PtIrBa$_{2}$O$_{6}$ (Fm$\bar{3}$m, #225) by HSE06 (remark: not the ground state) -> highest spin magnetic moment among all atomic sites 1.361 μ_B